Task: estimate the harmonic transition-state theory on RPBE//rev-vdW-DF2 result for the reaction CHC(C)CH(O)CC* → CHC(C)CHO* + C2* on Ir(100).
Answer: log10 of the forward rate constant in s⁻¹ (200 °C) 10.1, log10 of the forward rate constant in s⁻¹ (300 °C) 10.6, log10 of the forward rate constant in s⁻¹ (400 °C) 11.0 and log10 of the backward rate constant in s⁻¹ (300 °C, per site at unit coverages) 2.6